Calculated properties

At the rev-vdW-DF2 level, an ordered monolayer of the thiol C8H18S (R-SH → RS* + ½ H2, R = octyl) on clean Cu(111) single-crystal surface (3.64 molecules/nm², 1 per cell) (remark: not checked against measurements) shows a work function of the bare surface of 5.07 eV.